Simulation summary

| Formula | Space group | Case | Theory | Remark | Result |
|---|---|---|---|---|---|
| InP (indium monophosphide) | F-43m, #216 | ordered alloy with germanium at a site fraction x = 1/8 on the indium sublattice, neutral In7GeP8 cell of symmetry F-43m, in tension along [111], other stresses relaxed | HSE06 on r2SCAN geometries | not checked against measurements; earlier instabilities weren't tested | ideal tensile strength (estimated at r2SCAN's peak strain) 11.8 GPa |
| TiN (titanium(III) nitride) | Fm-3m, #225 | ordered alloy with sulfur at a site fraction x = 1/8 on the nitrogen sublattice, neutral Ti8N7S cell of symmetry Fm-3m, in tension along [100], other stresses relaxed | r²SCAN | not checked against measurements; earlier instabilities weren't tested; the pure host has one before its peak | ideal tensile strength (first peak of the true stress) 29.4 GPa; engineering tensile strain at the peak stress 15 %; change in the ideal tensile strength from the pure host's -7.8 % |
| RhSi (rhodium monosilicide) | P213, #198 | B20 structure, in tension along [110], other stresses relaxed | r²SCAN | this method missed its lab check | ideal tensile strength (first peak of the true stress) 18.0 GPa; ratio of the ideal strength to the Young's modulus 0.070 |
| TiAl3 (titanium trialuminide) | I4/mmm, #139 | D022 structure, in tension along [110], other stresses relaxed | PBEsol | the same calculation in r2SCAN missed its lab check | ideal tensile strength (first peak of the true stress) 20.3 GPa |
| Co (cobalt metal) | P63/mmc, #194 | under a constant hydrostatic pressure of 4 GPa, in tension along [0001], other stresses relaxed, stress and strain counted from the hydrostatic state | RPBE | not checked against measurements; in PBEsol an instability sets in before the peak | ideal tensile strength (first peak of the true stress) 36.2 GPa; engineering tensile strain at the peak stress 27.5 % |
| Σ5 symmetric tilt grain boundary in fcc Ir with boundary plane (310) and tilt axis [001] | - | pulled along its normal at 0 K with the lateral lattice held, 44-site bicrystal 3.9 Å across at its narrowest with boundaries 14 Å apart, 450 eV cutoff | r²SCAN | not checked against measurements; usually a few % past an instability | ideal tensile strength (the highest normal stress) 35.2 GPa |
| W (wolfram) | Im-3m, #229 | ordered alloy with copper at a site fraction x = 1/16 on the tungsten sublattice, neutral W15Cu cell of symmetry Pm-3m, in tension along [100], other stresses relaxed | PBEsol | not checked against measurements; earlier instabilities weren't tested | ideal tensile strength (first peak of the true stress) 23.3 GPa; engineering tensile strain at the peak stress 12.5 %; change in the ideal tensile strength from the pure host's -21.9 % |
| Cl_Cu substitutional defect at the Σ5(210)[001] STGB in fcc Cu | - | one Cl atom per 0.14 nm² of boundary, pulled along its normal at 0 K with the lateral lattice held, 30-site bicrystal 3.6 Å across at its narrowest with boundaries 12 Å apart | r²SCAN | not checked against measurements; a rearranged structure's, as it gave way in part first, so it may depend much on the loading steps; usually a few % past an instability | ideal tensile strength (the highest normal stress) 9.9 GPa |
| Ru (elemental ruthenium) | P63/mmc, #194 | ordered alloy with germanium at a site fraction x = 1/16 on the ruthenium sublattice, neutral Ru15Ge cell of symmetry P-6m2, in tension along [0001], other stresses relaxed | PBEsol | not checked against measurements; earlier instabilities weren't tested; the pure host has one before its peak | ideal tensile strength (first peak of the true stress) 35.8 GPa; engineering tensile strain at the peak stress 11.2 %; change in the ideal tensile strength from the pure host's -24.9 % |
| Al3Sc | Pm-3m | L12 structure, in tension along [210], other stresses relaxed | RPBE | the same calculation in r2SCAN missed its lab check | ideal tensile strength (first peak of the true stress) 10.0 GPa |
| Ti2N (dititanium nitride) | P42/mnm, #136 | anti-rutile-type structure, in tension along [001], other stresses relaxed | PBEsol | the same calculation in r2SCAN missed its lab check | ideal tensile strength (first peak of the true stress) 42.5 GPa |
| CoAl (cobalt monoaluminide) | Pm-3m, #221 | under a constant hydrostatic pressure of 8 GPa, in tension along [111], other stresses relaxed, stress and strain counted from the hydrostatic state | r²SCAN | not checked against measurements; run without spin, though a magnetic state lies lower at the highest stress | ideal tensile strength (first peak of the true stress) 39.0 GPa; engineering tensile strain at the peak stress 27.5 % |
| CdS (cadmium monosulfide) | F-43m, #216 | in tension along [111], other stresses relaxed | r²SCAN | this method missed its lab check | ideal tensile strength (first peak of the true stress) 10.7 GPa; ratio of the ideal strength to the Young's modulus 0.157 |
| TaN (tantalum(III) nitride) | P-62m, #189 | ε-phase structure, in tension along [2-1-10], other stresses relaxed | PBEsol | the same calculation in r2SCAN missed its lab check | ideal tensile strength (first peak of the true stress) 59.6 GPa |
| Ge | Fd-3m | ordered alloy with In on 1 of 16 Ge sites, neutral Ge15In cell of symmetry F-43m, in tension along [111], other stresses relaxed | PBEsol | not checked against measurements; earlier instabilities weren't tested | ideal tensile strength (first peak of the true stress) 11.8 GPa; engineering tensile strain at the peak stress 17.5 %; change in the ideal tensile strength from the pure host's -13.2 % |
| Y2O3 (yttrium sesquioxide) | Ia-3, #206 | bixbyite-type structure, in tension along [100], other stresses relaxed | PBEsol | the same calculation in r2SCAN missed its lab check; the structure may change to another form before the highest stress; in r2SCAN an instability sets in before the peak | ideal tensile strength (first peak of the true stress) 38.8 GPa |